DFT results

crystal, space group, case, theory, ΔE vs. the undeformed cell [meV/atom], average in-plane stress (tensile positive) [GPa]
Cu2CN2, No. 139, -0.75% biaxial strain parallel to (100), r²SCAN, 0.736, -1.218